When the reaction Cl2 + Ge(OH)2(SiH3)2 → GeCl(OH)2(SiH3) + SiH3Cl in aqueous solution (solutes in molecular (undissociated) form, 1 M in pure water, implicit solvation only) is calculated with DLPNO-CCSD(T)/CBS//B3LYP-D4 plus ωB97M-V/SMD solvation (remark: checked against only a few measurements), the reaction Gibbs energy ΔrG at 25 °C is -348.5 kJ mol⁻¹.